Simulation summary

DFT (PBEsol) gives BaIrIn4 (Pmma) a density of states within about 0.4 eV of the Fermi level of 0.375 states/eV per atom.
DFT (r2SCAN) predicts that the (11$\bar{2}$0) surface of trigonal AlHgSCl (P3m1, no. 156) (3.6-Å-thick slab) has a surface energy of 0.19 J/m2.
DFT (r2SCAN) gives the (11$\bar{2}$0) surface of hexagonal NaGeP (P6$_{3}$mc, no. 186) (10.9-Å-thick slab) a surface energy of 0.77 J/m2.
DFT (LDA) predicts that the (11$\bar{2}$0) surface of WC-type ZrSe (15.9-Å-thick slab) (remark: doubtful: it includes the strain energy of another functional's geometry) has a surface energy of 1.73 J/m2.